Computed values

compound, symmetry, functional, result
HfTaIr, P4/nmm, DFT (PBE), net spin moment 0.0 Bohr magnetons per atom
UNiAs, P63/mmc, DFT (r2SCAN), highest magnetic moment on any atom 2.49 μ_B; saturation magnetisation μ_0M_s 0.54 T; Fermi-level spin polarization magnitude 36 %; energy of the lowest non-ferromagnetic order relative to the ferromagnetic state 20 meV per magnetic atom